First-principles data

When ZrO2:Ni (Pca2₁, 6.25% cation-site substitution, 3.12% of O sites vacant for charge balance) (stress-free, single Zr30Ni2O62 special quasirandom structure, lowest-barrier path found without constraints for polarization reversal in 32 formula units) is calculated with r2SCAN meta-GGA (remark: not checked against measurements), the switching barrier is 18.2 meV per formula unit.

When wurtzite AlN with Ca on 16.7% of the cation sites and Ta on 8.33% of the cation sites (stress-free, one quasi-random Al36Ca8Ta4N48 cell, uniform polarization reversal through the layered hexagonal structure) is calculated with HSE06 on r²SCAN+rVV10 geometries (remark: not checked against measurements), the switching barrier is 205.7 meV per formula unit.

When Hf0.5Zr0.5O2:Fe (Pca2₁, 6.25% cation-site substitution, 1.56% of O sites vacant for charge balance) (fully relaxed, one Hf15Zr15Fe2O63 SQS, uniform switching through the tetragonal P4_2/nmc structure) is calculated with DFT-LDA (remark: not checked against measurements; the tetragonal structure is distorted), the switching barrier is 40.1 meV per formula unit, the energy of the reversed state relative to the start, with the dopants left in place is 5.7 meV per formula unit and the spontaneous polarization (half the charge switched along c) is 52.6 μC/cm².

When ZrO2:Al (Pca2₁, 6.25% cation-site substitution, 1.56% of O sites vacant for charge balance) (uniform cation-plane-crossing switching path through Pbcm (oxygen crosses), (001) film, ε_biax = -1%, one quasirandom Zr30Al2O63 cell) is calculated with r²SCAN+rVV10 (remark: not checked against measurements), the switching barrier is 121.2 meV per formula unit, the energy of the reversed state relative to the start, with the dopants left in place is 17.0 meV per formula unit and the spontaneous polarization (half the charge switched along c) is 72.1 μC/cm².

When polar orthorhombic ZrO2 (No. 29) with Sr on 6.25% of cation sites, filling adjacent cation planes perpendicular to the b axis one after another, and compensating vacancies on 3.12% of O sites (unclamped Zr30Sr2O62 supercell, homogeneous polarization inversion via centrosymmetric Pbcm, O shifting across the cation planes) is calculated with HSE06 on r²SCAN+rVV10 geometries (remark: not checked against measurements), the switching barrier is 190.6 meV per formula unit.

When Y–Ti co-doped polar o-phase ZrO2 (Pca2_1) with Y on 6.25% and Ti on 3.12% of cation sites, compensated by vacancies on 1.56% of O sites (stress-free, single Zr29Y2TiO63 special quasirandom structure, lowest-barrier path found without constraints for polarization reversal in 32 formula units) is calculated with DFT-LDA (remark: not checked against measurements), the switching barrier is 13.0 meV per formula unit.

We ran r²SCAN+rVV10 on polar orthorhombic (Pca21) HfO2 with Al on 6.25% of the cation sites and compensating vacancies on 1.56% of the O sites ((111) film at 0% biaxial strain, one quasi-random Hf30Al2O63 cell, uniform polarization reversal with the polar and spacer layers swapping roles) (remark: not checked against measurements; another path to the same state is lower) and found that its switching barrier is 61.7 meV per formula unit.

We ran r²SCAN+rVV10 on ZrO2:Sc (Pca2₁, 18.8% cation-site substitution, 4.69% of O sites vacant for charge balance) (stress-free, single Zr26Sc6O61 special quasirandom structure, collective polarization reversal through the Pbcm intermediate with oxygen crossing the cation planes) (remark: not checked against measurements; a more distorted form of the stress-free polar phase is lower) and found that its switching barrier is 136.8 meV per formula unit, its energy of the reversed state relative to the start, with the dopants left in place is 9.0 meV per formula unit and its spontaneous polarization (half the charge switched along c) is 68.5 μC/cm².

When polar orthorhombic (Pca21) ZrO2 with C on 6.25% of the cation sites (stress-free, one quasi-random Zr30C2O64 cell, uniform polarization reversal through the tetragonal structure) is calculated with r²SCAN+rVV10 (remark: not checked against measurements; the tetragonal structure is distorted), the switching barrier is 102.9 meV per formula unit, the energy of the reversed state relative to the start, with the dopants left in place is -0.6 meV per formula unit and the spontaneous polarization (half the charge switched along c) is 49.7 μC/cm².

When polar orthorhombic (Pca21) Hf0.5Zr0.5O2 with Y on 6.25% of the cation sites and compensating vacancies on 1.56% of the O sites ((001) film at 0% biaxial strain, one quasi-random Hf15Zr15Y2O63 cell, uniform polarization reversal with the polar and spacer layers swapping roles) is calculated with HSE06 on r²SCAN+rVV10 geometries (remark: not checked against measurements), the switching barrier is 46.6 meV per formula unit.

We ran r2SCAN meta-GGA on wurtzite Al0.75Sc0.25N with Y on 12.5% of the cation sites (stress-free, one quasi-random Al30Sc12Y6N48 cell, uniform polarization reversal through the layered hexagonal structure) (remark: not checked against measurements) and found that its switching barrier is 125.5 meV per formula unit and its energy of the reversed state relative to the start, with the dopants left in place is 9.0 meV per formula unit.

We ran HSE06 on r²SCAN+rVV10 geometries on wurtzite AlN with Er on 25% of the cation sites (stress-free, one quasi-random Al36Er12N48 cell, uniform polarization reversal through the layered hexagonal structure) (remark: not checked against measurements) and found that its switching barrier is 225.4 meV per formula unit.